{"compound": "tetragonal Ba3ZrTi2O9", "space_group": "P4mm", "method": "DFT-PBEsol", "cell length a [Å]": 4.053, "c-axis length [Å]": 12.13, "crystal density [g/cm^3]": 6.188, "average distance from each atom to its closest neighbor [Å]": 2.145, "shortest Ti nearest-neighbour distance [Å]": 1.871, "distance from titanium to the furthest atom in its first coordination sphere [Å]": 2.057}